Simulation summary

Q: What does r2SCAN+rVV10 give for the etch step (*Ge)2Ge(OH)2 + H2O(g) + NH3(g) → (*Ge)Ge(OH)3 + *GeH + NH3(g) (H2O breaking the Ge-Ge back bond, with NH3 as the proton's relay; once the site has reacted with 1 H2O) on Ge(111), with one H on each top Ge atom (1.25 nm² cell)?
A: The zero-point energy correction to the co-adsorption energy of the two reactant molecules is 0.17 eV and the ZPE contribution to the overall reaction energy (reactants and products both separated) is -0.01 eV.

Task: estimate the r2SCAN+rVV10 result for the etch step *GaF + *N + HF(g) + HF(g) → *GaF-F + *N-H + HF(g) (HF splitting its H-F bond over GaF and N, with a second HF as the proton's relay) on (10-10) face of GaN with one F adsorbed on each topmost Ga site and one H on each topmost N site (0.99 nm² surface cell).
Answer: zero-point energy correction to the co-adsorption energy of the two reactant molecules 0.16 eV and ZPE contribution to the overall reaction energy (reactants and products both separated) 0.11 eV

Task: estimate the r2SCAN+rVV10 result for the etch step (*CH2)2(*O)SiF + HF(g) + NH3(g) → (*CH2)(*O)SiF2 + *CH3 + NH3(g) (HF breaking the Si-C back bond, with NH3 as the proton's relay; CH2 in place of two of the site's O neighbours) on α-cristobalite SiO2(101) with 4.9 single silanols per nm² (1.63 nm² cell) (remark: a proton is already shared or passed in the adsorbed state).
Answer: zero-point correction to the co-adsorption energy of both molecules before reaction 0.22 eV